rVV10 gives a 2D form of Sn3S5Se (P31m, trigonal) (2-layer) (remark: doubtful) an ionization potential of 6.56 eV.